Calculated properties

Task: estimate the SCAN result for Hf2WMo3N6 (P3m1) (-1.5% biaxial strain in the (0001) plane).
Answer: density of states N(E) averaged over approximately EF ± 0.4 eV 0.327 states/eV per atom